Simulation summary

CsLiHfBr$_{4}$Cl$_{2}$ (C2)
functional: HSE03
theoretical minimum vertical band gap: 4.482 eV

Be$_{3}$MgTe$_{4}$ (beryllium magnesium telluride) (P$\bar{4}$3m)
functional: HSE06
theoretical minimum vertical band gap: 2.815 eV

Mg$_{4}$SSe$_{3}$ (R3m)
functional: GW (G0W0@r2SCAN)
theoretical minimum vertical band gap: 4.469 eV

Zn4S2SeTe (P-4m2)
functional: PBEsol
theoretical minimum vertical band gap: 1.046 eV

CaTl$_{2}$I$_{4}$ (calcium thallium iodide) (C2/m), -1.2% strain applied along the [010] axis
functional: GW (G0W0@r2SCAN)
theoretical minimum vertical band gap: 4.335 eV

Sr2SnI6 (C2/m), +3% biaxial strain in the (001) plane, other dimensions held
functional: SCAN+rVV10
theoretical minimum vertical band gap: 2.709 eV

HgGa2S2Se2 (C2), +4.5% shear strain between [100] and [010]
functional: ωB97X
theoretical minimum vertical band gap: 6.384 eV

Ru-Ga compound RuGa$_{2}$ (Fddd), under biaxial strain of +2.25% in the (001) plane, other dimensions fixed
functional: HSE06
theoretical minimum vertical band gap: 1.463 eV

PbTe$_{2}$ (lead telluride) (Pnnm)
functional: HSE06
theoretical minimum vertical band gap: 0.908 eV

CdZnSi$_{2}$As$_{4}$ (I$\bar{4}$), -1% biaxial strain parallel to (100)
functional: TASK
theoretical minimum vertical band gap: 1.992 eV

BaB$_{2}$ZrS$_{3}$O$_{3}$ (P1)
functional: PBEsol
theoretical minimum vertical band gap: 2.383 eV

Pb$_{2}$HfTiO$_{6}$ (lead hafnium titanium oxide) (R3), in the unit cell of Pb$_{2}$HfZrO$_{6}$
functional: HSE06
theoretical minimum vertical band gap: 3.840 eV